DFT results

DFT-r2SCAN gives K2CrF8 in C2/m, no. 12 a Nv at 300 K of 1.4e+21 cm^-3, an energy separation to the next valence band of the same spin of 0.06 eV and an energy separation between the spin-up and spin-down valence-band maxima of 0.62 eV.
r2SCAN+U predicts that MnCr3P6Te2O24 in P1, no. 1 has a Nv at 300 K of 9e+20 cm^-3, an energy separation to the next valence band of the same spin of 0.01 eV and an energy separation between the spin-up and spin-down valence-band maxima of 0.51 eV.